DFT results

crystal; space group; case; theory; result
A15 Nb3Sn; -; Na_Sn, x_Na = 12.5%; DFT-r2SCAN; "lattice constant a 5.307 Å; mean distance from the doped site to its 12 nearest neighbours 3.013 Å; change in volume per atom 0.177 %"
Sc4ZrNi2Bi; Fmmm; Mg_Bi, 1 out of 4; DFT-r2SCAN; "lattice constant a 9.805 Å; lattice constant b 9.807 Å; lattice constant c 13.71 Å; mean distance from the doped site to its 10 nearest neighbours 3.134 Å; change in volume per atom 0.545 %"